At the GGA-PBEsol level, Y2WN4 (Fddd) shows an electron effective mass m* of 0.34 m_e.
According to LDA, C2 Hf4 S1 Zn1 (P6̄m2, No. 187) has a near-Fermi-level density of states (DOS, window half-width ≈ 0.2 eV) of 0.503 states/eV per atom.
According to BEEF-vdW, KAuSe2 (P4/mbm) has a softest optical mode frequency at q = 0 (negative if unstable) of 17.94 1/cm.
At the r²SCAN+rVV10 level, Cd2 Hg3 Se8 Zn3 (P3m1, No. 156) shows a heat of formation of -0.5 eV per atom.
According to DD-RSH-CAM, S2 Se3 Te1 Zn6 (P1, No. 1) (uniaxial strain ε = +1.5% along [001]) has a theoretical smallest valence-to-conduction band gap at the same k-point of 2.897 eV.
According to DSH, Au1 Bi1 S2 (R3̄m, No. 166) ((0001) plane strained biaxially by -1.5%) has a theoretical E_g of 1.7 eV.
At the r²SCAN+rVV10 level, AlB2-type TaB2 (P6/mmm) shows a heat of formation of -0.7 eV per atom. Experimentally, TaB2 (P6/mmm) has a formation enthalpy of -209.2 kJ/mol (298 K).
At the B3LYP level, Re2 S2 Se4 W1 (Cm, No. 8) shows a theoretical smallest valence-to-conduction band gap at the same k-point of 1.422 eV.
At the GGA-PBEsol level, SrRu2O6 (P-31m) (-4.5% biaxial strain in the (0001) plane) shows a volume per atom of 13 Å³/atom.
At the HLE17 level, Ge1 O4 Si1 (P2/c, No. 13) shows a theoretical smallest valence-to-conduction band gap at the same k-point of 3.631 eV.
According to GGA-PBEsol, Br1 Cl4 I1 Rb2 Se1 (I4mm, No. 107) (remark: doubtful: the cell and its end members may not have kept one structure) has an energy relative to the composition-weighted average of Rb₂SeCl₄Br₂ and Rb₂SeCl₄I₂ in their I4/mmm forms of 3.978 meV/atom.
According to GGA-PBEsol, Ag1 Lu1 O1 Se1 (P4/nmm, No. 129) (remark: without LO-TO splitting) has a highest Γ-point phonon frequency of 523 1/cm.
At the GGA-PBEsol level, Al1 O3 Sc1 (P2₁/m, No. 11) ((100) plane strained biaxially by -3%) (remark: without LO-TO splitting) shows a highest Γ-point phonon frequency of 814 1/cm.
According to SevenNet-0 (machine-learned potential), YZrZn2 (P4/mmm) (remark: without LO-TO splitting) has a highest Γ-point phonon frequency of 131 1/cm.
At the PET-OMAD-S (machine-learned potential) level, Ba1 Pd5 (P6/mmm, No. 191) shows a compression modulus of 115 GPa.
At the LDA level, Ag1 Al1 Ga1 Ru1 (F4̄3m, No. 216) shows a near-Fermi-level density of states (DOS, window half-width ≈ 0.2 eV) of 0.476 states/eV per atom and an average Fermi velocity of 6.313 10⁵ m/s.